Computed values

formula & symmetry & theory & a-axis length [Å] & unit-cell parameter b [Å] & c [Å] & D_calc [g/cm^3] & avg. NN distance rNN [Å] & minimum distance from Sn to its nearest neighbors [Å] \\
\hline
Ag4In2SnSb & Pmm2 & GGA-PBE & 4.532 & 6.130 & 6.538 & 8.242 & 2.926 & 2.943 \\